{"formula": "clean AlAs(110)", "case": "reaction P (adatom) + As (top layer) → P (top layer) + As (adatom) (an adatom's exchange into the top layer), 1.36 nm² cell", "xc": "RPBE//r2SCAN+rVV10", "remark": "not checked against measurements; a lower path may exist", "E_act [eV]": 0.81, "activation energy for the back reaction [eV]": 0.95}
{"formula": "splitting of a C6 chain into CCCC and C2 (all adsorbed) on the (321) face of molybdenum", "case": "chain-C6: a chain of bare carbon atoms", "xc": "harmonic transition-state theory on RPBE//rev-vdW-DF2", "remark": "further bonds break past the saddle", "log10 k_fwd (s⁻¹) at 200 °C": 8.3, "log10 k_fwd (s⁻¹) at 300 °C": 9.2, "log10 k_fwd (s⁻¹) at 400 °C": 9.8, "log10(k_rev/s⁻¹) at 300 °C, per site at unit coverages": 3.0}